Task: estimate the r2SCAN+rVV10 result for GeMoSe5 (P1).
Answer: volume 26.9 Å³ per atom

Task: estimate the r2SCAN+rVV10 result for ScAlSiO5 (P21/c, no. 14).
Answer: volume 11.2 Å³ per atom